At the r2SCAN level, the (111) surface of Ti2TaGe2 (P4/mbm) shows a work function of 4.32 eV. At the PBEsol level, the (211) facet of Ti2CuGa (P4/mmm) shows a work function of 4.09 eV.